First-principles data

Within r2SCAN, Ru2WO6 (P2_1/c, monoclinic) is found to have a heat of formation of -1.6 eV/atom. Within r2SCAN, CuAuS (Cmcm, orthorhombic) is found to have a heat of formation of -0.1 eV/atom. MnCo2B (Amm2, orthorhombic) was studied in r2SCAN, where its heat of formation equals -0.1 eV/atom. Within r2SCAN+U, Cu3MgSi4O12 (Pmc21) is found to have a heat of formation of -2.4 eV/atom. Sc2Sn2O5 (R-3m) was studied in r2SCAN+rVV10, where its heat of formation equals -2.6 eV/atom. NiAl3Ge3 (P-3m1, trigonal) was studied in r2SCAN, where its heat of formation equals -0.2 eV/atom. Within r2SCAN, InAl3As4 (P-43m, cubic) is found to have a heat of formation of -0.6 eV/atom. Within r2SCAN, Li2NiMo3N6 (P63/mcm) is found to have a heat of formation of -0.6 eV/atom. Ag2Cu2O3 (I4_1/amd, tetragonal) was studied in r2SCAN+U, where its heat of formation equals -0.6 eV/atom. Within r2SCAN, Co2ZnSi (Fm-3m, cubic) is found to have a heat of formation of -0.2 eV/atom. RhPdZn2 (Fm-3m, cubic) was studied in r2SCAN, where its heat of formation equals -0.6 eV/atom. Within r2SCAN, Zr3BN5 (P-62m, hexagonal) is found to have a heat of formation of -1.4 eV/atom. Within r2SCAN+U, VMoSiO5 (C2/c, monoclinic) is found to have a heat of formation of -2.6 eV/atom. Within r2SCAN+U, SrCaCrTiO6 (C2/c, monoclinic) is found to have a heat of formation of -3.0 eV/atom. Within r2SCAN+U, VSiF7 (C2/c, monoclinic) is found to have a heat of formation of -3.2 eV/atom. Within r2SCAN, Cr5S6 (C2/m, monoclinic) is found to have a heat of formation of -1.0 eV/atom. Within r2SCAN, Zn3ZrO5 (P6_3/mmc, hexagonal) is found to have a heat of formation of -2.2 eV/atom. Sn3S5 (C2/m, monoclinic) was studied in r2SCAN+rVV10, where its heat of formation equals -0.5 eV/atom. Sr3SiO5 (P4/ncc) was studied in r2SCAN, where its heat of formation equals -3.2 eV/atom. BC2N (P-6m2, hexagonal) was studied in r2SCAN+rVV10, where its heat of formation equals -0.7 eV/atom. Within r2SCAN, Ag3Mn(NO3)F6 (P1) is found to have a heat of formation of -1.4 eV/atom. Sc2SbTe3 (P2_1/m, monoclinic) was studied in r2SCAN+rVV10, where its heat of formation equals -1.2 eV/atom. MnP-type vanadium monosulfide was studied in PBEsol, where its heat of formation equals -1.1 eV/atom. When VS (phase not stated) is measured, the formation enthalpy is -45 kcal/mol, or -0.976 eV/atom (298 K). Within r2SCAN, Ti2TcO6 (C2/m) is found to have a heat of formation of -2.7 eV/atom. Within r2SCAN, CdZn4O5 (Pca2_1, orthorhombic) is found to have a heat of formation of -1.5 eV/atom. Y2FeRuC2 (Pmmm, orthorhombic) was studied in r2SCAN, where its heat of formation equals -0.3 eV/atom. Within r2SCAN+rVV10, vanadium pentoxide (P-62m, hexagonal) is found to have a heat of formation of -2.3 eV/atom. In the lab, V2O5 (Pmmn) shows a formation enthalpy of -1600 kJ/mol (298 K). Within r2SCAN+U, SrCoO2F (P4/nmm, tetragonal) is found to have a heat of formation of -2.5 eV/atom. W2MoN5 (C222_1, orthorhombic) was studied in r2SCAN, where its heat of formation equals -0.2 eV/atom. KTl8YTe6 (I4/m, tetragonal) was studied in r2SCAN+rVV10, where its heat of formation equals -0.7 eV/atom. Mg2Nb3W5 (R-3m, rhombohedral) was studied in r2SCAN, where its heat of formation equals 0.0 eV/atom. Within r2SCAN+rVV10, MgNiGe3As4 (P3m1) is found to have a heat of formation of -0.1 eV/atom.